formula	space group	system	method	remark	result
Ir	Fm-3m	C trapped at a vacancy, vacancies in equilibrium, under 1 bar each of CH4 and H2, if no compound forms	RPBE on rescaled r²SCAN geometries	not checked against measurements	common logarithm of the equilibrium C-to-host atom ratio in solid solution at 100 °C -48.0; common logarithm of the equilibrium C-to-host atom ratio in solid solution at 400 °C -24.0; common logarithm of the equilibrium C-to-host atom ratio in solid solution at 800 °C -12.6
bare TiN(100)	-	reaction Si(nPr)(OMe)3 → Si(nPr)(OMe)2* + OMe* (Si(nPr)(OMe)3 = trimethoxy(propyl)silane), 1.16 nm² cell	optB88-vdW//r²SCAN+rVV10	not checked against measurements	reaction energy to the adsorbed products, relative to the separated reactants -1.87 eV
the reaction Rh(EtCp)(chd)* → Rh(EtCp)* + chd* on Rh(111)	-	chd: 1,3-cyclohexadiene	RPBE//rev-vdW-DF2	this method puts whole depositions too far uphill	reaction energy relative to isolated adsorbed species, without coadsorbate interactions -1.67 eV
wurtzite GaN	-	Zn substitutional on Ga (Zn_Ga), charge 0, spin 1/2, about Cs symmetry, nucleus: Ga with 4 N at 1.92 to 1.96 Å, 3.28 Å from the atom with the most spin	HSE06 hybrid DFT	the isotropic part lacks core polarization	A_iso(⁶⁹Ga) -17.9 MHz; dipolar hyperfine coupling T(⁶⁹Ga) (A∥ = A_iso + 2T) 1.32 MHz
am-InGaZnO₄	-	H atom (of a hydroxyl; nearest O at 0.976 and 2.19 Å; its O has Ga at 1.95 Å (which has 4 O), Ga at 1.95 Å (5 O)) at interstitial H (charge -1; as a hydroxyl; nearest metals Ga at 2.4 Å, Ga at 2.5 Å, Zn at 2.8 Å, Ga at 2.9 Å and Ga at 3.1 Å)	LAK on r²SCAN geometries	such values missed their lab check, which had only other elements; a learned potential made the glass; metals trap two of the electrons, and in HSE06 such forms are almost never as stable as charge +1	²H C_Q 0.266 MHz; electric field gradient asymmetry parameter 0.09
gaseous AlMe2(OtBu)	-	name: (tert-butoxo)dimethylaluminium	B2GP-PLYP-D3(BJ)//ωB97X-D3(BJ)	not checked against measurements	first vertical ionization energy 9.38 eV; adiabatic ionisation potential (AIP) 8.82 eV
amorphous In-Ga-Zn oxide (In:Ga:Zn = 4:1:1)	-	O atom (bonded to 1 In, 1 Ga and 2 Zn; 3.09 Å from the defect) at interstitial H (charge +1; as a hydroxyl; nearest metals Zn at 2.3 Å, In at 2.6 Å, Ga at 2.7 Å, In at 2.7 Å and In at 2.9 Å)	HSE06 on r²SCAN geometries	such values missed their lab check; a learned potential made the glass; includes a lasting rearrangement of the glass	C_Q(¹⁷O) -2.58 MHz
aqueous-phase Si–H scission of Si(OH)F₂-H by HF	-	3 further explicit waters, etchant at 1 mol/L, associative path	DLPNO-CCSD(T)/CBS//B3LYP-D4 plus ωB97M-V/SMD solvation	this method missed its lab check	Δ‡G at 25 °C (greatest increase from the reactants or any preceding local minimum) 69.3 kJ/mol; per-bond log10 TST rate (rate in s⁻¹) for 1 M etchant at T = 25 °C 0.6
cassiterite (SnO₂)	-	interstitial H (Hᵢ), charge +1, Cs symmetry, local vibrational mode: the highest of 3, mainly a stretch of O-H	r2SCAN meta-GGA	-	fraction of the mode's kinetic energy localized on the defect's H atom 0.94; mode kinetic energy fraction on O at 0.99 Å from the defect's H 0.06; tilt of the defect H atom's oscillation direction away from the c-axis 90 deg
w-ZnO:Cd with Cd at 25% of cation sites	-	stress-free, one quasi-random Zn36Cd12O48 cell	HSE06 hybrid DFT	the same calculation in r2SCAN+rVV10 missed its lab check	high-frequency dielectric constant perpendicular to the c axis 3.97; extraordinary component of the high-frequency dielectric tensor, E ∥ c 4.03
the gas-phase dissociative ionization e⁻ + Nb(NH2)4 → Nb(NH2)3 + NH2⁺ + 2 e⁻	-	-	CCSD(T)//ωB97X-D3(BJ)	not checked against measurements	thermochemical threshold E_th(0 K) 15.10 eV
amorphous SiO₂ with 4.1 OH groups per square nanometer	-	reaction O-H* + Si(nPr)(OMe)3 → O-Si(nPr)(OMe)2* + MeOH (first ligand exchange), 1.45 nm² cell	transition-state theory on ωB97M-V//r²SCAN+rVV10 with a CCSD(T) cluster correction	r2SCAN+rVV10 missed its lab check on barriers; one patch of a glass that a learned potential made	lg(k/s⁻¹), adsorbed state → TS, at 100 °C -7.6; lg(k/s⁻¹), adsorbed state → TS, at 200 °C -3.3; lg(k/s⁻¹), adsorbed state → TS, at 300 °C -0.5; lg(k/s⁻¹), adsorbed state → TS, at 400 °C 1.4
HCOOH adsorbed on bare monoclinic ZrO2(-111)	-	coverage 0.75 per nm², reacted: split into CHO2 (on Zr) and H (on O), 1 O-H bond opened	HSE06-D3//r²SCAN+rVV10	other products may be lower	E_ads for reactive adsorption from the gas phase (negative if exothermic) -2.68 eV
amorphous mixed oxide of indium, gallium and zinc in the atomic proportions 2:1:1	-	Zn atom (bonded to 3 O; 3.40 Å from the defect) at an O vacancy holding one H (charge -1; as H on metal; the missing O was bonded to 3 In and 1 Zn; nearest metals Zn at 1.9 Å, In at 2.2 Å, In at 2.2 Å, In at 2.8 Å and Zn at 3.5 Å)	r2SCAN meta-GGA	not checked against measurements; a learned potential made the glass; it may ionize in a larger cell; metals trap two of the electrons, and in HSE06 such forms are almost never as stable as charge +1; without the cell's charged background, about 0.2 eV higher per unit of positive charge; with the core hole its sign may differ	Zn 1s binding energy shift in the initial-state approximation, relative to the Zn mean in the pristine film 0.57 eV; initial-state contribution to the Zn 1s binding energy shift, referenced to the same atom with no defect present 0.15 eV
gas-phase electron-impact dissociative ionization Rh(CO) + e⁻ → CO⁺ + Rh + 2e⁻	-	-	r²SCAN-D4//ωB97X-D3(BJ)	not checked against measurements; a ground state's spin is unsure; an atom's spin-orbit lowering may be too small	thermochemical threshold E_th(0 K) 16.25 eV
gas-phase reaction WCl5 + cyclo[OSiH2OSiH2OSiH2] → W(OSiH2OSiH2OSiH2Cl)Cl4	-	second reactant: a molecular model of a siloxane ring of three Si; surface modeled: silica	ωB97X-D3(BJ)	-	d(W-Cl) for the reacting bond of reactant 1 2.30 Å; MBO of the reacting W–Cl bond in reactant 1 1.10; Hirshfeld stockholder charge of the first reactant's tungsten atom 0.51 e; d(Si–O) of the reacting bond in the second reactant 1.64 Å; Mayer bond order of the reacting Si-O bond in the second reactant 1.11; q(Si) (Hirshfeld, reacting atom of reactant 2) 0.51 e
bare C54-TiSi2(001)	-	HfCl4 adsorbed on a full inhibitor layer of pyridine (bound by pyridine → C5H4N* + H*; 3.8 per nm²), less one molecule per cell,, 1.57 nm² cell	rev-vdW-DF2//r²SCAN+rVV10	not checked against measurements; the slab has a lower form	molecular ΔE_ads (negative for binding) -0.93 eV
the second transition state in the aqueous cleavage of the Si-Si bond of SiH2(OH)-SiH2CH3 (a cluster model of carbon-doped silicon) by HF	-	3 further explicit waters, etchant at 1 mol/L, associative path; at this point: Si-Si breaks and H transfer	ωB97M-V/SMD//B3LYP-D4	-	Si(central)–Si(leaving) Wiberg index 0.31; IAO atomic charge at the Si centre 1.32 e; IAO partial charge of the leaving silicon atom 0.12 e
the gas-phase reaction Sn(OtBu)4 → Sn(OtBu)3 + OtBu	-	-	r²SCAN-D4//PBE0-D3(BJ)	not checked against measurements	bond dissociation enthalpy, ΔH_298 297.6 kJ/mol
a free-standing (101) film of 6 cation layers cut from tetragonal (P42/nmc) ZrO2	-	indexed on a 3.6 × 3.6 × 5.2 Å cell, bare, doped with 2 La for Zr and 1 O vacancy per 45 Å² cell, dopants in the second cation layer	PBEsol on r²SCAN+rVV10 geometries	the same calculation in r2SCAN+rVV10 missed its lab check; the doped film is only metastable; the doped film is only metastable with the dopants in the middle	segregation energy relative to the film center (negative if favorable) -0.382 eV per La
a-In-Zn-O (cation ratio In:Zn = 1:1)	-	O atom (bonded to 2 In and 2 Zn; 2.76 Å from the defect) at an O vacancy holding one H (charge +1; as H on metal; the missing O was bonded to 1 In and 3 Zn; nearest metals Zn at 1.9 Å, In at 1.9 Å, Zn at 2.1 Å, Zn at 2.6 Å and Zn at 3.3 Å)	r2SCAN meta-GGA	such values missed their lab check; a learned potential made the glass	C_Q(¹⁷O) 3.57 MHz; electric field gradient asymmetry parameter 0.21
the gas-phase ion-pair formation e⁻ + GaMe3(NH3) → GaMe3⁻ + NH3⁺ + e⁻	-	-	CCSD(T)//ωB97X-D3(BJ)	not checked against measurements	thermochemical threshold E_th(0 K) 10.95 eV
4H-SiC	P63mc	Fe on Si's site, 4H polytype, hexagonal (h) Si site, charge +1, 1 unpaired electron, no free-carrier scattering, 1e20 defects/cm³, averaged over directions	r²SCAN + T-matrix and Boltzmann transport	this method missed its lab check on dopants that give free carriers; leaves out scattering by the defect's spin or reorientation	LTC at 300 K with the defect modelled solely by its mass difference ΔM 283 W/(m K)
(0001) surface of graphite	-	one impact of a neutral 36 eV Ar atom, incident along the normal, aimed at a point 0.1 Å from the highest C atom, on a line that passes 0.10 Å from C at the top and 1.36 Å from C at the top, slab at 0 K, depths below the host's highest atom, negative above it	r²SCAN molecular dynamics	one trajectory, not a mean	rise in potential energy 1 fs into the simulation -0.03 eV; rise in potential energy 5.9 fs into the simulation 0.20 eV; rise in potential energy 10.9 fs into the simulation 2.27 eV; rise in potential energy 16.2 fs into the simulation 10.60 eV; rise in potential energy 21.7 fs into the simulation 18.37 eV; rise in potential energy 24.6 fs into the simulation 18.36 eV
GaSb	F-43m	coherent twin boundary on (111), a rotation twin, under 3% compressive strain along the plane's normal, counting the work against that constant stress, repeated every 34 Å	HSE06 on r²SCAN geometries	not checked against measurements; a shift away from the gap comes only from the repetition	calculated BGN 0.046 eV; valence band maximum relative to that of the perfect crystal -0.004 eV; conduction band offset relative to the perfect crystal (positive upward) -0.050 eV
[Al(C₂H₃O₂)₂(H₂O)₄]+ in aqueous media	-	octahedral, singlet, ligand bound by 2 carboxyl O; ligand, in any protonation state: acetate	B3LYP-D4/C-PCM with no outer waters	-	Al-O(carboxy) bond length 1.851 Å; distance from Al to the nearest coordinated water oxygen 1.927 Å; longest Al–OH2 bond length 1.956 Å
cubic cobalt silicide (CoSi)	P2₁3	freestanding [100]-oriented nanowire, 1.08 nm in diameter,, 38 atoms per repeat, as Co19Si19	r2SCAN meta-GGA	this method missed its lab check on elements' work functions; magnetic here, unlike the bulk, perhaps spuriously	workfunction ϕ 4.68 eV
gas-phase dissociative ionization e⁻ + SnCl4(NMe3) → SnCl4 + NMe3⁺ + 2 e⁻	-	-	ωB97M-V//ωB97X-D3(BJ)	not checked against measurements	thermochemical threshold E_th(0 K) 8.53 eV
diamond cubic Si	Fd-3m	Al on Si's site next to a vacancy of Si, charge 0, spin 1/2, about C2h symmetry, nucleus: Al with 6 Si at 2.75 to 2.80 Å, part of the defect, 2.75 Å from the atom with the most spin	r²SCAN on HSE06 geometries	sensitive to the k-mesh	aluminum-27 nuclear quadrupole coupling eQV_zz/h 1.97 MHz; integrated spin magnetization in the atom's Voronoi volume 0.000 electrons
gas-phase dissociative ionization e⁻ + SiMe3(OH) → SiMe3 + OH⁺ + 2 e⁻	-	-	ωB97M-V//ωB97X-D3(BJ)	not checked against measurements	thermochemical threshold E_th(0 K) 18.63 eV
Cl substituting for Ru at the Σ5 (310)[001] symmetric tilt grain boundary in CsCl-type RuAl	-	3.55 solute atoms per nm²	PBEsol + Landauer transport	the same calculation in r2SCAN missed its lab check on pure metals' clean boundaries	change in specific resistance relative to the clean grain boundary 0 fΩ m²; specific resistance 2.23 fΩ m²; mean electron reflection probability 74.6 %; specific Landauer conductance (per unit area) 0.3340 ×10¹⁵ S/m²
oxygen-vacancy–nitrogen complex near the interface of an amorphous Al₂O₃ film on amorphous In₃GaZn₂O₈	-	0.4 Å into the amorphous In3GaZn2O8 from interface 1	HSE06 hybrid DFT	one site in one model	spin-only total magnetic moment of the supercell, charge state +1 2 Bohr magnetons; distance from the N atom to its nearest bonded neighbor, Zn, in the +1 charge state 2.021 Å; IAO partial charge on N (charge state +1) -0.50 e; Hirshfeld spin population of the most spin-polarized atom, N, charge state +1 1.61 Bohr magnetons